Computed values

1. tetragonal As1 Be4 Na4 P3 (I4mm), P = 3 GPa: r2SCAN+D4 lowest optical phonon at the zone centre (negative if imaginary) 147.2 cm⁻¹, mean electronic relative permittivity 6.807, long-wavelength refractive index (mean over directions) 2.609
2. KCaAs (P4/nmm): r2SCAN lowest optical phonon at the zone centre (negative if imaginary) 49.56 cm⁻¹
3. trigonal Al2 P1 Sb1 (P3m1): PET-OMAD-S (machine-learned potential) lowest optical phonon at the zone centre (negative if imaginary) 66.67 cm⁻¹
4. orthorhombic As1 Ga4 N2 Sb1 (Pmm2): PBEsol lowest optical phonon at the zone centre (negative if imaginary) -86.85 cm⁻¹
5. tetragonal Pd8 S1 Te1 (P$\bar{4}$), -2.4% biaxial strain in (001), no Poisson relaxation: CHGNet 0.3.0 (machine-learned potential) lowest optical phonon at the zone centre (negative if imaginary) 41.59 cm⁻¹
6. tetragonal silver cadmium indium sulfide AgCd$_{2}$InS$_{4}$ (I$\bar{4}$2m), -4.5% biaxial strain in (001), no Poisson relaxation: PET-OMat-S (machine-learned potential) lowest optical phonon at the zone centre (negative if imaginary) 17.80 cm⁻¹
7. Ti2MoZr6N3 (C2/m), -3% uniaxial strain along [010]: r2SCAN lowest optical phonon at the zone centre (negative if imaginary) 82.58 cm⁻¹
8. rhombohedral gold bismuth telluride AuBiTe$_{2}$ (R$\bar{3}$m), in the unit cell of InBiTe$_{2}$: HSE06 lowest optical phonon at the zone centre (negative if imaginary) -61.25 cm⁻¹
9. orthorhombic niobium platinum silicide Nb$_{2}$PtSi$_{2}$ (Immm): HISS lowest optical phonon at the zone centre (negative if imaginary) 112.3 cm⁻¹
10. tetragonal Mg-Sc-Pd compound MgSc$_{2}$Pd$_{3}$ (P4/mmm), uniaxial strain ∥ [110]: +3.6%, transverse dimensions constant: PBEsol lowest optical phonon at the zone centre (negative if imaginary) 73.43 cm⁻¹
11. Ba2MgF6 (I4/mmm): r2SCAN lowest optical phonon at the zone centre (negative if imaginary) 81.22 cm⁻¹, mean electronic relative permittivity 2.402, long-wavelength refractive index (mean over directions) 1.550, birefringence (extraordinary less ordinary index) -0.010
12. SrB2HfO6 (R-3c), on the lattice of BaB2HfO6: r2SCAN lowest optical phonon at the zone centre (negative if imaginary) 36.09 cm⁻¹, mean electronic relative permittivity 3.078, long-wavelength refractive index (mean over directions) 1.754, birefringence (extraordinary less ordinary index) -0.147
13. tetragonal Cd5 S2 Se3 (I$\bar{4}$m2): PBEsol lowest optical phonon at the zone centre (negative if imaginary) 34.66 cm⁻¹, mean lattice thermal conductivity at 300 K 7.680 W/(m K), lattice thermal conductivity across the c axis at 300 K 8.209 W/(m K), mean lattice thermal conductivity at 300 K with a single isotope of each element 7.895 W/(m K)
14. orthorhombic cesium copper selenide CsCuSe (Cmcm), -2.4% strain applied along the [100] axis: optPBE-vdW lowest optical phonon at the zone centre (negative if imaginary) 22.20 cm⁻¹
15. tetragonal titanium vanadium germanide TiVGe (I4/mmm): r2SCAN lowest optical phonon at the zone centre (negative if imaginary) 134.6 cm⁻¹
16. tetragonal Mn-Ag-Zn-In compound MnAgZnIn (P4mm): r2SCAN lowest optical phonon at the zone centre (negative if imaginary) 75.94 cm⁻¹